When the reaction Ir(EtCp)(chd)* → Ir(cyclo[C(CHCH3)CHCHCHCH])(chd)* + H* on Ir(111) precovered with 3.7 NH per nm² (1.61 nm² cell, chd: 1,3-cyclohexadiene) is calculated with harmonic transition-state theory on r2SCAN+rVV10//rev-vdW-DF2 (remark: the same calculation in rev-vdW-DF2 missed its lab check on clean surfaces' barriers; the layer has a lower arrangement that the search missed; the search may have missed a lower arrangement of the layer; may be too fast, as any rise to the separated fragments isn't counted), the log10 of the forward rate constant in s⁻¹ at 200 °C is 3.2, the log10 of the forward rate constant in s⁻¹ at 300 °C is 4.9 and the log10 of the forward rate constant in s⁻¹ at 400 °C is 6.1.

We ran harmonic transition-state theory on r2SCAN+rVV10//rev-vdW-DF2 on the reaction cyclo[CCCHCHCCHCHCH]* → CHCHCCCHCHCCH* on Rh(100) (remark: the same calculation in rev-vdW-DF2 missed its lab check on barriers) and found that its log10 of the forward rate constant in s⁻¹ at 200 °C is 4.6, its log10 of the forward rate constant in s⁻¹ at 300 °C is 6.2, its log10 of the forward rate constant in s⁻¹ at 400 °C is 7.3 and its decadic logarithm of the backward rate coefficient in s⁻¹ at 300 °C is -5.0.

We ran harmonic transition-state theory on r2SCAN+rVV10//rev-vdW-DF2 on the reaction Ru(dmpd)2* → Ru(dmpd)* + dmpd* on Ru(0001) precovered with 5.0 H per nm² (1.59 nm² cell, dmpd: 2,4-dimethylpentadienyl) (remark: the same calculation in rev-vdW-DF2 missed its lab check on clean surfaces' barriers; the barrier may be far too high, as the path may not begin at the reactant's lowest pose; the search may have missed a lower arrangement of the layer; DFT didn't follow the whole path; the saddle is mainly another motion than the bond's breaking; may be too fast, as any rise to the separated fragments isn't counted) and found that its log10 of the forward rate constant in s⁻¹ at 200 °C is 2.9, its log10 of the forward rate constant in s⁻¹ at 300 °C is 4.7 and its log10 of the forward rate constant in s⁻¹ at 400 °C is 5.9.

We ran harmonic transition-state theory on optB88-vdW//rev-vdW-DF2 on the reaction Mo(CH2CHCH2)Cp(CO)2* + O* → Mo(cyclo[CCHCHCHCH])(CH2CHCH2)(CO)2* + OH* on Mo(111) (remark: the same calculation in rev-vdW-DF2 missed its lab check on barriers) and found that its lg(k_f/s⁻¹) at 200 °C, site-normalised, unit coverages is 6.2, its lg(k_f/s⁻¹) at 300 °C, site-normalised, unit coverages is 7.4, its lg(k_f/s⁻¹) at 400 °C, site-normalised, unit coverages is 8.2 and its log10 k_b (s⁻¹ per site, unit coverages) at 300 °C is 10.5.